Computed values

Ta2CoIrGe2 [Pmc21], -1.2% (100) biaxial strain by r²SCAN → maximum first-shell bond length around tantalum 3.318 Å, out-of-plane strain ε⊥ for the (100) orientation 1.346 %
Ta3W13 [Amm2], P = 2.5 GPa by r²SCAN → maximum first-shell bond length around tantalum 2.794 Å, volumetric change -0.830 %
ZrTa5B6 [C2/m], +2% (001) biaxial strain by r²SCAN → maximum first-shell bond length around tantalum 2.358 Å, out-of-plane strain ε⊥ for the (001) orientation -1.221 %
Ti2Ta2Nb2C3 [C2/m], +1.5% (001) biaxial strain by r²SCAN → maximum first-shell bond length around tantalum 2.197 Å, out-of-plane strain ε⊥ for the (001) orientation -1.095 %